When an O atom (bonded to 3 In; 2.06 Å from the defect) at interstitial H (charge -1; as a hydroxyl; nearest metals Ga at 2.3 Å, Ga at 2.6 Å, Zn at 2.6 Å, Ga at 2.7 Å and In at 2.9 Å) in amorphous InGaZnO_x (In/Ga/Zn molar ratio 3/2/1) is calculated with r2SCAN meta-GGA (remark: not checked against measurements; a learned potential made the glass; it may ionize in a larger cell; metals trap two of the electrons, and in HSE06 such forms are almost never as stable as charge +1; without the cell's charged background, about 0.2 eV higher per unit of positive charge; with the core hole its sign may differ), the initial-state O 1s binding-energy shift (relative to its element's mean in the defect-free film) is 0.07 eV and the initial-state O 1s binding-energy shift (relative to the same atom without the defect) is 0.25 eV.
We ran r2SCAN meta-GGA on an O atom (bonded to 2 Ga and 1 Zn; 2.88 Å from the defect) at interstitial H (charge -1; as a hydroxyl; nearest metals Ga at 2.5 Å, Ga at 2.7 Å, Ga at 3.1 Å, Ga at 3.3 Å and Ga at 3.3 Å) in amorphous Ga-Zn-O with Ga:Zn = 2:1 (remark: not checked against measurements; a learned potential made the glass; metals trap two of the electrons; includes a lasting rearrangement of the glass; without the cell's charged background, about 0.2 eV higher per unit of positive charge; with the core hole its sign may differ) and found that its initial-state O 1s binding-energy shift (relative to its element's mean in the defect-free film) is -0.33 eV and its initial-state O 1s binding-energy shift (relative to the same atom without the defect) is 0.00 eV.